Computed values

r2SCAN+rVV10 gives RhOF in Pmmn a modulus of elasticity in shear of 57.2 GPa, a tensile modulus of 142 GPa, a Poisson ratio of 0.24, a density ρ of 6.71 g cm⁻³, an inverse volume compressibility of 68.2 GPa and an A^U of 4.1. DFT-r2SCAN predicts that MgH4C4O6 in I222 has a modulus of elasticity in shear of 30.0 GPa, a tensile modulus of 74.7 GPa, a Poisson ratio of 0.25, a density ρ of 2.16 g cm⁻³, an inverse volume compressibility of 46.5 GPa and an A^U of 0.44. DFT-r2SCAN predicts that Sc6Zn5Ga in Cmmm has a modulus of elasticity in shear of 50.9 GPa, a tensile modulus of 127 GPa, a Poisson ratio of 0.25, a density ρ of 4.99 g cm⁻³, an inverse volume compressibility of 83.3 GPa and an A^U of 1.4. r2SCAN+rVV10 gives C20H8CoN6S8 in P-1 a modulus of elasticity in shear of 5.6 GPa, a tensile modulus of 14.6 GPa, a Poisson ratio of 0.31, a density ρ of 1.86 g cm⁻³, an inverse volume compressibility of 11.6 GPa and an A^U of 4.7. DFT-r2SCAN gives WCoNi in Imm2 a modulus of elasticity in shear of 72.6 GPa, a tensile modulus of 200 GPa, a Poisson ratio of 0.37, a density ρ of 13.6 g cm⁻³, an inverse volume compressibility of 264 GPa and an A^U of 20. r2SCAN+U predicts that BaPr2NiO5 in Immm has a modulus of elasticity in shear of 59.8 GPa, a tensile modulus of 155 GPa, a Poisson ratio of 0.30, a density ρ of 6.79 g cm⁻³, an inverse volume compressibility of 127 GPa and an A^U of 0.73. r2SCAN+rVV10 predicts that Ag3TaS4 in P-43m has a modulus of elasticity in shear of 10.6 GPa, a tensile modulus of 28.1 GPa, a Poisson ratio of 0.32, a density ρ of 4.83 g cm⁻³, an inverse volume compressibility of 25.9 GPa and an A^U of 2.5. DFT-r2SCAN predicts that SrIrCu in Imma has a modulus of elasticity in shear of 40.3 GPa, a tensile modulus of 107 GPa, a Poisson ratio of 0.33, a density ρ of 10.2 g cm⁻³, an inverse volume compressibility of 102 GPa and an A^U of 0.51.